DFT results

Si, substitutional N impurity (NSi), charge -1, N relaxed off the site; r²SCAN + T-matrix (remark: not checked against measurements); ν_res, lowest resonant scattering frequency of phonons, sharp or broad, from phase shifts: 7.0 THz
SiI4* → SiI3* + I* on Si-terminated ZrSi2(021) (c < a < b); optB88-vdW//rev-vdW-DF2 (remark: the same calculation in rev-vdW-DF2 missed its lab check; it probably has a faster way to split); E_TS − E_IS, with the adsorbed reactant as initial state: 0.15 eV; E_TS relative to the gas-phase reactant: -1.50 eV